Computed values

Calculations on monoclinic Hf₃Nb₂Sb₃ in C2/m with r²SCAN yield a crystal elongation from the Wulff construction of 1.08, a Wulff shape flatness of 1.28, a Wulff-averaged surface energy of 1.09 J/m², an energy of formation for a particle 5 nanometres in size of -0.235 eV/atom and a sphericity of the Wulff shape of 0.93.